Computed values

[rev-vdW-DF2] Ru(PhEt) adsorbed on Ru(10-15), PhEt: ethylbenzene: shortest adsorbate-surface Ru-Ru bond length = 2.49 Å, minimum bond length from adsorbed-species carbon to surface ruthenium = 2.16 Å, longest C-C bond length in the adsorbate = 1.52 Å, r(Ru–C) within the adsorbate = 2.12 Å